Relaxed structures from a DFT study of Hf on Si's site near the interface of monoclinic HfO2(001) on amorphous SiO2

They can include metastable forms and reference structures, such as a clean host or a free molecule. Learned potentials proposed many of the starting structures, and made any amorphous part.

A periodic cell (Hf51O178Si38), relaxed in HSE06:
267
Lattice="11.4649 0 0 0.1224 11.5557 0 0 0 26.6217" pbc="T T T"
O 3.339 11.256 0.015
O 10.47 1.962 0.163
O 0.73 4.088 0.221
O 9.982 5.281 0.17
O 7.753 6.455 0.222
O 2.769 8.496 0.196
O 7.95 9.051 0.18
O 5.959 4.074 0.311
O 0.539 9.286 0.517
O 7.407 0.289 0.644
O 2.781 2.22 0.57
Hf 5.679 11.322 0.608
Hf 9.967 9.129 1.032
Hf 3.462 6.707 1.157
O 5.35 6.801 1.206
Hf 0.773 2.252 1.272
Hf 7.49 4.572 1.277
Hf 9.074 0.889 1.421
Hf 4.604 3.095 1.424
Hf 6.881 7.887 1.649
Hf 2.38 10.091 1.568
Hf 0.089 5.576 1.669
O 1.157 0.301 1.784
O 8.243 2.782 1.788
O 3.472 4.773 1.814
O 5.799 9.637 1.802
O 10.517 7.328 1.963
O 5.433 1.436 2.4
O 10.08 10.749 2.427
O 3.275 8.382 2.637
O 0.867 3.772 2.663
O 7.747 6.108 2.692
O 1.708 6.335 2.716
O 8.589 8.688 2.747
O 10.791 1.757 2.764
O 6.194 4.055 2.843
O 3.845 10.963 2.754
O 8.134 0.631 3.298
O 3.505 2.825 3.325
O 10.31 5.133 3.251
O 1.201 9.736 3.262
O 6.015 7.663 3.602
Hf 0.196 0.014 3.666
Hf 7.105 2.34 3.689
Hf 2.599 4.594 3.73
Hf 4.869 9.338 3.722
Hf 9.445 6.989 3.752
Hf 3.968 1.012 4.061
Hf 8.644 10.347 4.102
Hf 10.832 3.348 4.207
Hf 6.302 5.726 4.24
Hf 1.768 7.96 4.16
O 1.918 0.778 4.431
O 6.641 10.148 4.42
O 8.821 3.078 4.521
O 4.284 5.468 4.458
O 11.217 7.582 4.548
O 5.856 1.349 5.06
O 10.534 10.573 5.059
O 1.294 3.637 5.168
O 8.223 5.962 5.225
O 3.644 8.262 5.183
O 4.372 10.726 5.34
O 11.137 1.485 5.353
O 6.581 3.81 5.396
O 2.022 6.092 5.386
O 8.938 8.418 5.38
O 3.589 2.009 5.95
O 1.356 8.997 5.919
O 8.275 11.312 5.944
O 10.48 4.396 5.987
O 5.933 6.583 6.118
Hf 1.588 1.748 6.304
Hf 10.839 8.643 6.336
Hf 6.274 10.992 6.295
Hf 8.46 4.081 6.37
Hf 3.902 6.383 6.376
Hf 9.896 0.434 6.729
Hf 5.305 2.764 6.728
Hf 0.76 5.076 6.807
Hf 7.695 7.368 6.822
Hf 3.109 9.674 6.751
O 8.961 2.252 7.141
O 4.314 4.531 7.112
O 6.686 9.139 7.08
O 2.125 11.45 7.053
O 11.296 6.873 7.229
O 6.204 1.063 7.672
O 1.642 3.364 7.746
O 10.87 10.287 7.656
O 8.567 5.663 7.825
O 3.991 7.975 7.781
O 4.772 10.543 7.931
O 0.1 1.301 7.96
O 7.007 3.642 7.998
O 2.434 5.941 8.024
O 9.344 8.212 8.028
O 8.833 0.107 8.534
O 2.001 9.316 8.507
O 4.291 2.459 8.563
O 11.156 4.729 8.638
O 6.678 7.071 8.708
Hf 7.909 1.891 8.907
Hf 5.662 8.831 8.938
Hf 1.091 11.127 8.883
Hf 3.314 4.223 8.966
Hf 10.227 6.535 9.07
Hf 4.701 0.614 9.294
Hf 0.16 2.907 9.388
Hf 9.381 9.846 9.362
Hf 7.102 5.228 9.451
Hf 2.49 7.575 9.451
O 2.704 0.28 9.674
O 7.386 9.583 9.706
O 5.088 4.928 9.837
O 9.635 2.464 9.875
O 0.527 7.13 9.916
O 11.261 10.153 10.213
O 6.589 0.864 10.261
O 2.029 3.196 10.323
O 8.964 5.421 10.442
O 4.426 7.76 10.39
O 7.339 3.316 10.537
O 5.136 10.251 10.509
O 0.467 1.014 10.559
O 2.826 5.624 10.618
O 9.692 7.957 10.703
O 4.321 1.625 11.084
O 2.117 8.862 11.099
O 8.973 10.967 11.143
O 11.256 3.88 11.26
Hf 2.323 1.229 11.54
O 6.706 6.125 11.502
Hf 9.222 3.643 11.598
Hf 4.705 5.948 11.607
Hf 7.064 10.479 11.595
Hf 0.12 8.285 11.694
Hf 6.132 2.217 11.797
Hf 10.755 11.554 11.838
Hf 3.856 9.487 11.898
Hf 1.568 4.603 12.019
Hf 8.408 7.035 12.347
O 7.514 8.762 12.335
O 3.022 11.157 12.353
O 5.01 3.875 12.465
O 1.463 6.905 12.564
O 11.016 9.857 12.716
O 9.635 1.667 12.804
O 7.205 0.69 12.884
O 2.551 2.909 12.869
O 7.612 3.088 13.047
O 4.013 7.725 12.988
O 9.364 4.943 13.105
O 10.476 7.086 13.122
O 5.466 10.535 13.075
O 0.687 0.663 13.165
O 3.288 5.409 13.241
Si 4.013 3.143 13.544
O 4.78 1.628 13.619
O 0.491 4.801 13.635
Si 2.722 6.899 13.57
Si 8.246 1.723 13.65
Si 10.611 5.615 13.902
Si 5.039 0.072 14.231
O 8.026 6.917 14.317
O 1.612 9.822 14.257
Si 0.827 11.276 14.467
O 3.981 3.621 15.041
O 2.325 7.403 15.055
O 3.933 11.037 15.057
O 10.795 11.001 15.078
O 8.198 1.696 15.273
O 6.131 0.271 15.392
O 10.482 5.494 15.505
Si 1.625 8.79 15.518
O 8.979 9.053 15.512
O 1.526 0.399 15.711
Si 8.177 7.642 15.727
O 11.544 8.61 15.917
Si 10.355 9.723 15.984
Si 6.897 1.396 16.243
Si 2.912 11.109 16.286
O 6.727 7.919 16.358
O 6.011 2.749 16.474
Si 4.626 3.605 16.507
O 2.451 9.589 16.67
O 4.789 5.159 16.9
O 8.912 6.814 16.942
Si 10.211 5.867 17.04
O 3.502 2.943 17.446
O 3.447 0.295 17.546
O 10.209 10.223 17.494
O 4.536 7.74 17.61
O 7.232 0.764 17.69
O 11.457 6.677 17.681
Si 6.053 8.322 17.752
Si 4.106 6.207 17.937
O 6.298 9.902 17.909
O 2.511 6.076 17.988
O 10.045 4.583 18.056
Si 3.09 1.67 18.327
O 1.517 1.652 18.641
Si 7.046 11.083 18.719
Si 1.136 6.377 18.77
O 6.622 7.636 19.12
Si 10.065 10.522 19.054
O 10.771 0.3 19.392
O 4.723 5.814 19.375
O 8.476 10.663 19.37
Si 10.712 4.288 19.528
O 3.991 1.749 19.645
O 0.65 5.093 19.624
O 1.32 7.638 19.745
Si 0.399 1.407 19.784
O 11.011 2.759 19.888
O 10.751 9.335 19.92
O 5.998 11.444 19.888
Si 6.065 6.42 20.026
O 7.213 5.286 20.102
Si 0.72 8.895 20.533
O 1.828 10.087 20.463
Si 4.831 0.832 20.664
O 9.719 4.774 20.699
O 1.192 0.979 21.149
Si 8.258 4.985 21.296
O 3.695 0.006 21.507
O 5.787 1.803 21.51
O 5.631 6.856 21.531
Si 2.221 11.235 21.553
O 7.718 3.657 22.104
O 5.206 4.281 22.106
O 0.505 8.534 22.102
O 8.334 6.347 22.205
Si 6.224 3.057 22.403
Si 5.249 5.794 22.694
O 1.77 10.642 23.011
O 3.842 6.111 23.352
Si 0.766 9.418 23.43
Si 7.795 6.644 23.704
O 6.411 5.825 23.834
O 6.04 2.489 23.92
O 10.841 9.963 24.01
O 1.724 5.021 24.24
O 7.474 8.119 24.299
O 10.103 0.842 24.378
O 11.021 3.219 24.493
O 8.331 10.503 24.502
O 3.474 1.438 24.575
Si 3.27 5.273 24.619
O 9.024 5.974 24.579
O 1.342 8.46 24.596
Si 9.842 10.896 24.849
Si 4.761 2.428 24.898
O 4.069 3.881 24.867
Si 11.028 1.815 25.236
Hf 0.091 4.938 25.222
Si 7.383 9.445 25.285
O 5.971 10.143 25.615
O 1.073 1.244 25.663
O 3.434 6.125 25.929
Si 2.709 1.086 25.964
O 10.019 7.871 26.006
Si 9.173 6.536 26.112
Si 1.298 8.191 26.183
O 5.142 1.755 26.35
O 0.877 6.653 26.541
O 9.987 10.884 26.467

A periodic cell (Hf51O178Si38, charge -1, net moment 1 μB), relaxed in HSE06:
267
Lattice="11.4649 0 0 0.1224 11.5557 0 0 0 26.6217" pbc="T T T"
O 3.358 11.28 0.028
O 10.481 1.927 0.18
O 9.95 5.185 0.227
O 2.761 8.521 0.167
O 7.922 9.072 0.165
O 0.743 4.06 0.32
O 6.045 4.118 0.331
O 7.867 6.489 0.287
O 0.53 9.277 0.533
O 7.416 0.309 0.644
O 2.808 2.235 0.594
Hf 5.684 11.349 0.637
Hf 9.947 9.085 1.01
Hf 3.441 6.713 1.09
O 5.322 6.899 1.074
Hf 0.785 2.261 1.292
Hf 7.611 4.585 1.267
Hf 9.095 0.866 1.424
Hf 4.668 3.134 1.423
Hf 6.891 7.866 1.612
Hf 2.381 10.091 1.553
Hf 0.086 5.54 1.667
O 1.161 0.284 1.791
O 8.278 2.757 1.823
O 3.522 4.799 1.817
O 5.83 9.658 1.815
O 10.521 7.31 1.974
O 5.451 1.435 2.393
O 10.091 10.729 2.435
O 3.275 8.377 2.615
O 0.893 3.751 2.727
O 7.749 6.096 2.71
O 1.719 6.314 2.746
O 8.588 8.676 2.747
O 10.799 1.746 2.786
O 6.236 4.046 2.845
O 3.854 10.963 2.75
O 8.134 0.603 3.305
O 3.543 2.836 3.329
O 10.315 5.118 3.289
O 1.222 9.729 3.274
O 5.981 7.621 3.559
Hf 7.131 2.33 3.679
Hf 2.613 4.595 3.728
Hf 9.46 6.976 3.743
Hf 4.88 9.324 3.694
Hf 0.328 11.554 3.659
Hf 3.978 1.013 4.047
Hf 1.78 7.945 4.143
Hf 8.656 10.327 4.094
Hf 10.851 3.337 4.222
Hf 6.314 5.708 4.238
O 1.928 0.784 4.431
O 6.653 10.105 4.436
O 8.835 3.058 4.545
O 4.301 5.443 4.487
O 11.228 7.578 4.556
O 5.864 1.333 5.058
O 10.541 10.557 5.067
O 1.312 3.63 5.202
O 8.23 5.946 5.238
O 3.651 8.247 5.176
O 4.378 10.712 5.335
O 11.149 1.469 5.369
O 6.591 3.796 5.409
O 2.034 6.082 5.405
O 8.947 8.402 5.388
O 1.367 8.984 5.925
O 8.282 11.302 5.947
O 3.601 1.998 5.956
O 10.492 4.38 6.013
O 5.945 6.589 6.118
Hf 1.6 1.739 6.303
Hf 10.853 8.632 6.33
Hf 6.28 10.981 6.284
Hf 8.471 4.071 6.373
Hf 3.916 6.373 6.374
Hf 9.902 0.421 6.725
Hf 5.314 2.752 6.723
Hf 3.119 9.661 6.737
Hf 0.775 5.064 6.812
Hf 7.706 7.358 6.82
O 4.33 4.524 7.13
O 6.7 9.132 7.095
O 2.132 11.437 7.056
O 8.971 2.24 7.156
O 11.304 6.863 7.24
O 6.213 1.056 7.677
O 10.878 10.28 7.662
O 1.653 3.354 7.765
O 8.575 5.657 7.839
O 4 7.97 7.783
O 4.78 10.536 7.932
O 0.11 1.293 7.969
O 7.018 3.635 8.01
O 2.446 5.932 8.041
O 9.352 8.204 8.038
O 8.838 0.095 8.541
O 2.01 9.305 8.51
O 4.298 2.447 8.568
O 11.165 4.721 8.655
O 6.679 7.059 8.717
Hf 7.916 1.881 8.908
Hf 5.67 8.822 8.934
Hf 1.098 11.114 8.877
Hf 3.323 4.212 8.971
Hf 10.236 6.525 9.07
Hf 4.711 0.605 9.289
Hf 0.168 2.897 9.389
Hf 2.497 7.568 9.448
Hf 9.387 9.838 9.36
Hf 7.107 5.219 9.453
O 2.712 0.267 9.676
O 7.394 9.57 9.716
O 9.641 2.452 9.889
O 5.094 4.915 9.855
O 0.535 7.124 9.925
O 11.265 10.141 10.217
O 6.594 0.852 10.268
O 2.031 3.185 10.332
O 4.427 7.75 10.398
O 7.344 3.306 10.544
O 8.965 5.416 10.456
O 5.142 10.24 10.513
O 0.472 1.001 10.559
O 2.829 5.611 10.633
O 9.698 7.945 10.715
O 4.326 1.621 11.083
O 2.12 8.859 11.105
O 8.976 10.959 11.149
O 11.261 3.871 11.274
Hf 2.328 1.218 11.531
O 6.707 6.119 11.516
Hf 9.226 3.636 11.601
Hf 4.707 5.941 11.615
Hf 7.069 10.467 11.597
Hf 0.125 8.279 11.697
Hf 6.136 2.209 11.797
Hf 10.758 11.546 11.835
Hf 3.859 9.479 11.898
Hf 1.569 4.595 12.026
Hf 8.418 7.026 12.34
O 7.524 8.753 12.342
O 3.034 11.152 12.362
O 5.01 3.863 12.485
O 1.467 6.906 12.575
O 11.025 9.855 12.722
O 9.637 1.656 12.817
O 7.206 0.681 12.891
O 2.546 2.896 12.861
O 4.014 7.727 13.001
O 7.614 3.082 13.051
O 9.369 4.933 13.114
O 10.483 7.079 13.133
O 5.472 10.515 13.087
O 0.692 0.664 13.158
O 3.291 5.409 13.259
Si 4.005 3.113 13.541
O 4.782 1.608 13.613
Si 2.724 6.899 13.581
Si 8.246 1.716 13.655
O 0.497 4.801 13.651
Si 10.612 5.609 13.914
Si 5.04 0.058 14.233
O 8.042 6.916 14.316
O 1.614 9.829 14.265
Si 0.828 11.283 14.461
O 3.916 3.55 15.047
O 2.323 7.414 15.065
O 3.935 11.036 15.07
O 10.796 11.015 15.075
O 8.189 1.701 15.28
O 6.129 0.27 15.396
O 10.47 5.481 15.519
Si 1.626 8.802 15.528
O 8.984 9.068 15.513
O 1.524 0.414 15.704
Si 8.183 7.654 15.717
O 11.545 8.631 15.932
Si 10.356 9.744 15.989
Si 6.881 1.407 16.244
O 6.725 7.945 16.326
Si 2.905 11.128 16.29
O 5.99 2.76 16.459
Si 4.597 3.608 16.493
O 2.445 9.609 16.681
O 4.745 5.183 16.797
O 8.908 6.831 16.942
Si 10.201 5.874 17.051
O 3.428 0.331 17.546
O 3.502 2.982 17.488
O 10.203 10.264 17.493
O 4.53 7.753 17.572
O 7.205 0.787 17.699
O 11.456 6.685 17.671
Si 6.046 8.339 17.719
Si 4.101 6.215 17.877
O 6.286 9.919 17.892
O 2.507 6.093 17.979
O 10.028 4.613 18.092
Si 3.071 1.696 18.346
O 1.496 1.684 18.658
Si 7.025 11.095 18.719
Si 1.134 6.4 18.764
O 6.623 7.643 19.072
Si 10.054 10.556 19.056
O 4.766 5.768 19.273
O 10.744 0.343 19.402
O 8.461 10.681 19.363
Si 10.699 4.333 19.57
O 0.647 5.129 19.634
O 3.969 1.752 19.664
O 1.32 7.679 19.713
Si 0.38 1.442 19.808
O 11.001 2.8 19.924
O 10.748 9.368 19.913
O 5.968 11.437 19.886
Si 6.07 6.414 19.964
O 7.236 5.309 20.078
Si 0.717 8.919 20.528
O 1.821 10.115 20.46
Si 4.819 0.839 20.679
O 9.719 4.842 20.741
O 1.177 0.996 21.163
Si 8.242 5.043 21.321
O 5.553 6.865 21.432
O 3.681 0.022 21.529
O 5.8 1.811 21.491
Si 2.205 11.249 21.572
O 5.175 4.283 22.035
O 7.698 3.698 22.095
O 0.506 8.535 22.086
O 8.229 6.41 22.213
Si 6.21 3.083 22.381
Si 5.158 5.811 22.597
O 1.744 10.638 23.015
O 3.748 6.121 23.237
Si 0.743 9.4 23.433
Si 7.645 6.684 23.717
O 6.251 5.888 23.781
O 6.036 2.507 23.892
O 10.808 9.935 23.991
O 1.741 4.974 24.14
O 7.351 8.176 24.275
O 10.129 0.811 24.389
O 10.974 3.196 24.493
Si 3.254 5.282 24.544
O 8.315 10.517 24.502
O 3.487 1.466 24.591
O 8.744 5.913 24.603
O 1.322 8.455 24.602
O 4.107 3.923 24.829
Si 4.772 2.461 24.893
Si 9.834 10.878 24.853
Si 11.03 1.81 25.246
Hf 0.169 4.891 25.228
Si 7.342 9.479 25.283
O 5.947 10.207 25.62
O 1.09 1.258 25.676
O 3.417 6.142 25.853
Si 2.723 1.114 25.984
Si 9.26 6.456 26.038
O 10.013 7.867 25.997
Si 1.275 8.181 26.189
O 5.17 1.813 26.349
O 9.983 10.857 26.47
O 0.93 6.641 26.616

A periodic cell (Hf51O178Si38, charge -2), relaxed in HSE06:
267
Lattice="11.4649 0 0 0.1224 11.5557 0 0 0 26.6217" pbc="T T T"
O 3.313 11.288 0.025
O 10.364 1.938 0.124
O 9.975 5.218 0.075
O 0.831 4.065 0.202
O 7.783 6.431 0.231
O 2.728 8.504 0.186
O 7.922 9.023 0.155
O 6.009 4.091 0.331
O 2.785 2.265 0.608
O 0.502 9.25 0.56
O 7.399 0.233 0.652
Hf 5.659 11.339 0.663
Hf 9.935 9.071 1.032
Hf 3.42 6.716 1.146
O 5.309 6.89 1.114
Hf 0.645 2.33 1.295
Hf 7.576 4.526 1.277
Hf 9.079 0.836 1.421
Hf 4.623 3.118 1.44
Hf 6.884 7.848 1.63
Hf 2.359 10.121 1.559
Hf 11.486 5.412 1.707
O 1.127 0.297 1.791
O 8.18 2.679 1.791
O 3.547 4.805 1.836
O 5.834 9.633 1.82
O 10.386 7.22 1.901
O 5.449 1.405 2.38
O 10.08 10.689 2.429
O 3.29 8.393 2.622
O 7.786 6.066 2.698
O 1.738 6.336 2.711
O 3.871 10.969 2.729
O 10.719 1.653 2.785
O 1.111 3.657 2.759
O 6.243 4.049 2.847
O 8.564 8.691 2.751
O 8.125 0.585 3.318
O 1.246 9.746 3.282
O 3.674 2.881 3.402
O 10.558 5.299 3.562
O 6.008 7.619 3.575
Hf 0.216 0.015 3.658
Hf 7.118 2.314 3.668
Hf 2.61 4.624 3.735
Hf 4.883 9.323 3.695
Hf 9.471 6.989 3.76
Hf 3.982 1.023 4.05
Hf 10.843 3.347 4.087
Hf 1.787 7.945 4.126
Hf 8.659 10.318 4.096
Hf 6.329 5.699 4.244
O 1.949 0.802 4.426
O 6.651 10.105 4.444
O 8.82 3.12 4.47
O 4.329 5.472 4.508
O 11.225 7.736 4.495
O 5.869 1.321 5.068
O 10.537 10.563 5.072
O 1.323 3.636 5.218
O 8.234 5.954 5.242
O 3.666 8.251 5.18
O 11.155 1.462 5.348
O 4.376 10.714 5.332
O 6.588 3.791 5.408
O 2.023 6.099 5.394
O 8.942 8.409 5.403
O 1.387 8.978 5.941
O 3.608 1.982 5.985
O 10.492 4.315 6.044
O 8.284 11.295 5.96
O 5.957 6.591 6.138
Hf 1.59 1.766 6.277
Hf 8.498 4.072 6.343
Hf 10.867 8.662 6.314
Hf 6.283 10.991 6.278
Hf 3.921 6.385 6.362
Hf 9.913 0.432 6.701
Hf 5.316 2.76 6.717
Hf 3.123 9.675 6.73
Hf 0.754 5.051 6.776
Hf 7.713 7.365 6.818
O 8.94 2.224 7.123
O 4.327 4.529 7.129
O 6.7 9.138 7.102
O 2.123 11.446 7.052
O 11.274 6.859 7.195
O 6.216 1.067 7.683
O 10.887 10.296 7.663
O 1.658 3.365 7.777
O 8.581 5.665 7.837
O 4.008 7.986 7.788
O 4.785 10.553 7.934
O 0.104 1.313 7.964
O 7.026 3.647 8.009
O 2.447 5.951 8.031
O 9.356 8.22 8.047
O 8.852 0.109 8.547
O 2.02 9.324 8.518
O 4.313 2.466 8.586
O 11.178 4.739 8.663
O 6.69 7.071 8.732
Hf 7.917 1.887 8.889
Hf 5.676 8.832 8.925
Hf 1.102 11.131 8.861
Hf 3.318 4.226 8.953
Hf 10.241 6.535 9.046
Hf 4.717 0.617 9.282
Hf 9.393 9.853 9.349
Hf 0.176 2.91 9.378
Hf 7.115 5.223 9.434
Hf 2.503 7.577 9.428
O 2.717 0.282 9.679
O 7.4 9.584 9.719
O 5.098 4.933 9.848
O 9.643 2.476 9.874
O 0.534 7.155 9.902
O 11.268 10.15 10.218
O 6.6 0.859 10.268
O 2.037 3.19 10.342
O 4.428 7.757 10.401
O 7.346 3.315 10.543
O 8.966 5.429 10.456
O 5.146 10.248 10.512
O 0.475 1.014 10.56
O 2.825 5.619 10.621
O 9.7 7.951 10.722
O 4.335 1.617 11.098
O 2.12 8.87 11.105
O 8.98 10.967 11.156
O 11.264 3.883 11.273
Hf 2.336 1.227 11.526
O 6.711 6.13 11.525
Hf 9.231 3.651 11.586
Hf 4.714 5.955 11.593
Hf 7.073 10.474 11.59
Hf 0.128 8.294 11.679
Hf 6.144 2.219 11.789
Hf 10.763 11.554 11.826
Hf 3.854 9.49 11.888
Hf 1.578 4.598 12.012
Hf 8.424 7.035 12.326
O 7.531 8.763 12.349
O 3.03 11.162 12.372
O 5.016 3.867 12.476
O 1.465 6.912 12.558
O 11.038 9.867 12.726
O 9.641 1.661 12.815
O 7.205 0.69 12.893
O 2.552 2.903 12.874
O 4.008 7.751 13.008
O 7.62 3.092 13.053
O 9.379 4.94 13.111
O 10.488 7.092 13.136
O 5.474 10.524 13.084
O 0.685 0.669 13.169
O 3.298 5.421 13.241
Si 4.016 3.127 13.537
O 4.782 1.619 13.634
Si 8.249 1.724 13.648
O 0.511 4.81 13.648
Si 2.722 6.906 13.563
Si 10.625 5.618 13.901
Si 5.038 0.062 14.228
O 8.038 6.915 14.316
O 1.611 9.819 14.266
Si 0.82 11.27 14.456
O 3.962 3.606 15.038
O 2.312 7.396 15.056
O 3.938 11.029 15.068
O 10.792 11.003 15.087
O 8.19 1.698 15.277
O 6.127 0.259 15.399
O 10.485 5.49 15.51
Si 1.619 8.784 15.519
O 8.972 9.061 15.529
O 1.519 0.392 15.708
Si 8.177 7.642 15.718
O 11.539 8.614 15.93
Si 10.353 9.729 15.992
Si 6.888 1.393 16.239
O 6.723 7.921 16.349
Si 2.902 11.102 16.281
O 5.996 2.744 16.476
Si 4.608 3.598 16.497
O 2.445 9.583 16.674
O 4.767 5.156 16.878
O 8.907 6.817 16.942
Si 10.206 5.869 17.038
O 3.487 2.943 17.447
O 3.425 0.292 17.549
O 10.207 10.236 17.503
O 4.528 7.737 17.594
O 7.219 0.766 17.693
O 11.448 6.683 17.682
Si 6.046 8.319 17.74
Si 4.094 6.205 17.92
O 6.288 9.899 17.909
O 2.498 6.078 17.988
O 10.038 4.595 18.067
Si 3.068 1.669 18.325
O 1.494 1.661 18.639
Si 7.029 11.084 18.72
Si 1.126 6.391 18.772
O 6.612 7.629 19.104
Si 10.055 10.535 19.063
O 4.718 5.801 19.348
O 10.746 0.323 19.402
O 8.462 10.667 19.371
Si 10.695 4.311 19.547
O 3.967 1.746 19.643
O 0.634 5.118 19.638
O 1.319 7.665 19.726
Si 0.383 1.423 19.794
O 11.004 2.78 19.897
O 10.747 9.352 19.926
O 5.974 11.443 19.884
Si 6.053 6.413 20.012
O 7.202 5.282 20.085
Si 0.719 8.91 20.54
O 1.82 10.108 20.46
Si 4.816 0.842 20.668
O 9.696 4.796 20.709
O 1.182 0.993 21.15
Si 8.231 5.011 21.308
O 3.681 0.021 21.516
O 5.785 1.827 21.477
O 5.594 6.863 21.498
Si 2.205 11.247 21.57
O 7.692 3.679 22.105
O 5.18 4.294 22.078
O 0.516 8.53 22.098
O 8.271 6.393 22.177
Si 6.196 3.073 22.404
Si 5.214 5.808 22.675
O 1.741 10.645 23.009
O 3.82 6.151 23.328
Si 0.732 9.418 23.441
Si 7.737 6.692 23.694
O 6.372 5.84 23.806
O 6.004 2.473 23.897
O 10.782 9.953 23.951
O 1.737 5.007 24.142
O 7.382 8.166 24.257
O 10.104 0.821 24.354
O 11.009 3.22 24.489
O 8.945 6.013 24.538
O 8.294 10.517 24.5
O 3.433 1.481 24.617
Si 3.252 5.283 24.59
O 1.299 8.483 24.614
O 4.105 3.919 24.827
Si 9.815 10.887 24.841
Si 4.741 2.441 24.915
Si 10.992 1.819 25.236
Hf 0.166 4.92 25.259
Si 7.332 9.469 25.29
O 5.93 10.17 25.629
O 1.037 1.262 25.684
O 3.387 6.12 25.91
Si 2.666 1.139 26.022
O 10.008 7.869 25.963
Si 9.19 6.511 26.079
Si 1.25 8.168 26.204
O 5.161 1.782 26.351
O 0.851 6.626 26.524
O 9.977 10.84 26.45
